Simulation summary

formula  system  method  remark  result  experiment
tetragonal InGaP₂(112) [zincblende (110)]/rhombohedral Ga₇Te₁₀(01-12) heterojunction  -  r2SCAN+rVV10 with HSE06 band edges  -  ΔEv (InGaP₂ relative to Ga₇Te₁₀) -0.14 eV; ΔEc (InGaP₂ relative to Ga₇Te₁₀) 0.15 eV  -
Fe(110) on YAlO3(010) (orthorhombic perovskite structure)  -  r2SCAN+rVV10  -  equilibrium interface separation deq 1.68 angstrom  -
Sb in place of Ge at the interface of NiGe(010) on Ge(001)  0.78×10¹⁴ per cm²  DFT (r2SCAN)  the reference site may not be converged; an idealized interface; this method failed its lab check  dopant segregation energy (interface minus Ge bulk) -0.74 eV; interfacial segregation energy relative to bulk NiGe -0.47 eV  -
amorphous Mg0.7Al0.3O1.15 on Ge  -  DFT (r2SCAN)  a learned potential made the glass; this method failed its lab check  volumetric mass density of the gate dielectric 2.891 g/cc; ε_inf (insulator) 2.761  -
Gd3Si5 on InP(110)  -  DFT (r2SCAN)  -  interface energy -0.06 J/m2  -
Re on GaN(000-1)  -  r2SCAN with HSE06 band edges  this method failed its lab check  Schottky barrier to the conduction band 0.57 eV; Schottky barrier to the valence band 2.58 eV  Re on GaN: Schottky barrier for electrons 1.06 eV (n-type, chemically cleaned, air-exposed, C-V)
orthorhombic KAuO₂(011) covered by monoclinic V₂O₅(001)  -  r2SCAN+rVV10  -  ideal work of separation (W_sep) 0.46 J/m2; shortest interatomic distance across the interface 2.69 angstrom; potential step due to the interface dipole 2.05 eV  -
BiScO₃–LaAl₀.₂₅Sc₀.₇₅O₃ heterointerface, pseudomorphic on GdScO₃(001)  -  a dielectric-dependent hybrid + spin-orbit coupling  this method failed a lab check: barrier for electrons  ΔEc (LaAl₀.₂₅Sc₀.₇₅O₃ relative to BiScO₃) 1.820 eV  -
substitutional As on Ge or Si sites at the Si₀.₅Ge₀.₅/Si(111) interface  at a coverage of 1.95 × 10¹⁴ atoms cm⁻²  DFT (r2SCAN)  the alloy is an ordered stand-in  energy at the Ge site in bulk Si₀.₅Ge₀.₅ relative to the main interface site 0.09 eV  -
tetragonal ZnSnP₂(110) covered by cubic GaP(110)  -  r2SCAN+rVV10  -  ideal work of adhesion 1.95 J/m2; shortest interatomic distance across the interface 2.35 angstrom; interface dipole barrier 0.06 eV  -
AlBa/amorphous ZrO₂ interface  -  r2SCAN with HSE06 band edges  a learned potential made the glass; doubtful  Schottky barrier to the valence band 4.349 eV  -
hexagonal BN(0001)/hexagonal Na₃Sb(0001) heterojunction  -  r2SCAN+rVV10 with HSE06 band edges  -  ΔEv (BN relative to Na₃Sb) -4.16 eV; ΔEc (BN relative to Na₃Sb) 0.47 eV  -
F-43m AlAs(110) on I-42d CuAlSe2(110)  -  r2SCAN+rVV10  -  ideal work of adhesion 1.52 J/m2; shortest interatomic distance across the interface 2.33 angstrom; interface dipole barrier -0.08 eV  -
trigonal Si₃N₄(10-10) covered by NaCl-type LaBi(100)  -  r2SCAN+rVV10 with HSE06 band edges  this method failed a lab check: a barrier's change between two metals on one substrate  Schottky barrier to the conduction band 3.70 eV; Schottky barrier to the valence band 2.44 eV  -
β-Ba₂TiO₄(010) covered by monoclinic Al₂O₃(100)  -  r2SCAN+rVV10  -  ideal work of separation (W_sep) 0.78 J/m2; shortest interatomic distance across the interface 1.78 angstrom; potential step due to the interface dipole 1.16 eV  -
V3Mo on amorphous ZrO2  -  r2SCAN with HSE06 band edges  a learned potential made the glass; doubtful  Schottky barrier to the valence band 3.947 eV  -
ε-GaSe(0001) covered by NaTl-type LiGa(111)  -  r2SCAN+rVV10 with HSE06 band edges  this method failed a lab check: a barrier's change between two metals on one substrate  Schottky barrier to the conduction band 0.10 eV; Schottky barrier to the valence band 1.68 eV  -
Hg₀.₃₁₂₅Mg₀.₆₈₇₅Te–CdTe heterointerface, pseudomorphic on CdTe(110)  -  HSE06 + spin-orbit coupling  -  ΔEc (CdTe relative to Hg₀.₃₁₂₅Mg₀.₆₈₇₅Te) -0.059 eV; ΔEv (Hg₀.₃₁₂₅Mg₀.₆₈₇₅Te relative to CdTe) -0.232 eV; theoretical energy gap of Hg₀.₃₁₂₅Mg₀.₆₈₇₅Te 1.557 eV; theoretical energy gap of CdTe 1.266 eV  -
tetragonal InGaAs₂(100) [zincblende (110)] covered by orthorhombic Ag₂O₃(010)  -  r2SCAN+rVV10  -  ideal work of separation (W_sep) 3.93 J/m2; shortest interatomic distance across the interface 1.68 angstrom; potential step due to the interface dipole 1.21 eV  -
α-BiTaO₄(110) covered by cubic V₃Ge(110)  -  r2SCAN+rVV10  -  shortest interatomic distance across the interface 1.89 angstrom; potential step due to the interface dipole -0.26 eV  -
orthorhombic Sb₂Se₃(100) covered by tetragonal BaNb₇O₉(001)  -  r2SCAN+rVV10  -  shortest interatomic distance across the interface 3.11 angstrom; potential step due to the interface dipole -2.99 eV  -
F-43m BeTe(110) on P-4m2 InGaAs2(112) [zincblende (110)]  -  r2SCAN+rVV10  not checked against measurements  ΔEv (BeTe relative to InGaAs₂) -0.34 eV; ΔEc (BeTe relative to InGaAs₂) 1.45 eV  -
Zn(0001) on a WSi₂(110) substrate  -  r2SCAN+rVV10  -  separation work 2.05 J/m2; work of adhesion Wad (at most 2γ_metal) 1.15 J/m2; contact angle (CA) 0 °; equilibrium interface separation deq 2.43 angstrom  -
tetragonal TeO₂(101) covered by cubic LaSb(100)  -  r2SCAN+rVV10  this method failed a lab check: work of separation  ideal work of separation (W_sep) 0.92 J/m2  -
Fm-3m ZrC(100) on I-42d MgGeP2(110)  -  r2SCAN+rVV10  this method failed a lab check: work of separation  ideal work of separation (W_sep) 1.38 J/m2  -
amorphous La0.8B0.2O1.5 on 4H-SiC  -  DFT (r2SCAN)  a learned potential made the glass  volumetric mass density of the gate dielectric 5.760 g/cc; ε_inf (insulator) 3.979  -
Ge in place of Si at the interface of TiSi(001) on Si(111)  0.49×10¹⁴ per cm²  DFT (r2SCAN)  an idealized interface; this method failed its lab check  electron barrier change due to interface doping, ΦBn(doped) − ΦBn(clean) 0.00 eV  -
I-42d CuInSe2(101) on R-3c Al2O3(01-12)  -  r2SCAN+rVV10 with HSE06 band edges  -  ΔEv (CuInSe₂ relative to Al₂O₃) 3.00 eV; ΔEc (CuInSe₂ relative to Al₂O₃) -4.45 eV  -
trigonal AgScSe₂(10-12) covered by tetragonal Hf₃Te₂(001)  -  r2SCAN+rVV10  -  shortest interatomic distance across the interface 3.20 angstrom; potential step due to the interface dipole -0.79 eV  -
C-type Dy₂O₃(110) covered by tetragonal TaO₂(100)  -  r2SCAN+rVV10  this method failed a lab check: work of separation  ideal work of separation (W_sep) 1.32 J/m2  -
orthorhombic LaYO₃(110) covered by MAX-phase V₂GaC(0001)  -  r2SCAN+rVV10  this method failed a lab check: work of separation  ideal work of separation (W_sep) 1.85 J/m2  -
CoAl(110) on a polar orthorhombic hafnia-type ZrO₂(100) substrate  -  r2SCAN+rVV10  this method failed a lab check: a work of adhesion's change between two substrates  separation work 1.61 J/m2; work of adhesion Wad (at most 2γ_metal) 1.61 J/m2; contact angle (CA) 113 °  -